Computed values

According to PBEsol, Mn_{Ti} (site 1 of 2) in SrTi4O8 (space group R-3m) (1 in 8) has a substitution energy of 3.4 eV.
According to AM05, Sn_{Pb} (site 2 of 4) in ordered PbS0.125Te0.875 (space group P-1) (1 in 16) (remark: doubtful: it includes the strain energy of another functional's geometry) has a substitution energy of 0.3 eV.
According to r²SCAN, Re_{Fe} (next to 8 Fe) in D03-ordered Fe3Al (1 in 24) has a substitution energy of 0.9 eV.
According to MS-B86bl, Ge_{In} (site 2 of 2) in In4GaAlN6 (space group R3) (1 in 8) (remark: doubtful: it includes the strain energy of another functional's geometry) has a substitution energy of 0.6 eV.
According to MS1, W_{Cu} in stannite-type Cu2ZnGeSe4 (1 in 8) (remark: doubtful: it includes the strain energy of another functional's geometry) has a substitution energy of 3.5 eV.
According to vdW-DF2, Nb_{Zr} in ordered Zr0.5Ti0.5Se2 (space group P2/m) (1 in 4) has a substitution energy of 1.9 eV.
According to HSE06, As_{Sn} in Nb6IrSn (space group Pm-3) (1 in 4) (remark: doubtful: it includes the strain energy of another functional's geometry) has a substitution energy of -0.8 eV.
According to HSE06+D3(BJ), P substituting for Se (site 2 of 5) in Sn4S3Se5 (space group P3m1) (1 in 15) (remark: doubtful: it includes the strain energy of another functional's geometry) has a substitution energy of 2.2 eV.
At the LDA level, N_{O} (next to 2 Li and 1 Ta) in LiTaO3 (space group Cmcm) (1 in 18) (remark: doubtful: it includes the strain energy of another functional's geometry) shows a substitution energy of 5.3 eV.
According to PET-OMat-S (machine-learned potential), Bi_{Mg} in MgCN2 (space group R-3m) (1 in 8) has a substitution energy of 4.8 eV.
According to r2SCAN+D3(BJ)+SOC, Se_{S} in AgCuS (space group Cmcm) (1 in 8) (remark: doubtful: it includes the strain energy of another functional's geometry) has a substitution energy of 0.4 eV.
At the r²SCAN level, Nb_{Ti} in TiCuSn4 (space group P4/mcc) (1 in 4) shows a substitution energy of 0.2 eV.
According to LDA, Pd substituting for Pt in Ca2Pt3Sn (space group R-3m) (1 in 12) (remark: doubtful: it includes the strain energy of another functional's geometry) has a substitution energy of 0.2 eV.
At the OFR2 level, Sb_{Hg} (next to 1 Se and 3 Te) in Cd4Hg2Se3Te3 (space group P3m1) (1 in 6) (remark: doubtful: it includes the strain energy of another functional's geometry) shows a substitution energy of 1.6 eV.
According to PBEsol, Cu_{Mg} in Ca2MgO3 (space group P-3m1) (1 in 4) has a substitution energy of 4.9 eV.
At the LDA level, Se_{Cl} (site 1 of 2) in Na2PbMnCl6 (space group R3) (1 in 24) (remark: doubtful: it includes the strain energy of another functional's geometry) shows a substitution energy of 2.5 eV.
At the optB88-vdW level, Cu substituting for Rh in Nb3Rh (space group Pm-3n) (1 in 8) (remark: doubtful: it includes the strain energy of another functional's geometry) shows a substitution energy of 1.4 eV.
At the LDA level, P_{O} in Ba2PtInO6 (space group Fm-3m) (1 in 24) (remark: doubtful: it includes the strain energy of another functional's geometry) shows a substitution energy of 5.4 eV.
At the PBEsol level, Na_{Ga} in Ga2S2Te (space group I4_1md) (1 in 16) shows a substitution energy of 0.9 eV.
According to r²SCAN, Ga_{B} in CaNi4B (space group P6/mmm) (1 in 6) has a substitution energy of 1.3 eV.
At the r²SCAN level, Ge_{Bi} (8-fold site) in BaCaZnBi2 (space group Cmc2_1) (1 in 12) shows a substitution energy of 0.9 eV.
At the HSE06 level, Nb substituting for Ta in SrTa2O6 (space group P4/mmm) (1 in 8) (remark: doubtful: it includes the strain energy of another functional's geometry) shows a substitution energy of 0.6 eV.
According to PBEsol, Pb substituting for Ga (5-fold site) in Ba2CuGa3Al4 (space group C222) (1 in 9) has a substitution energy of 0.6 eV.
According to rMS-RPBEl, Cu_{Au} in Ca2AuAg (space group Fm-3m) (1 in 8) (remark: doubtful: it includes the strain energy of another functional's geometry) has a substitution energy of 1.6 eV.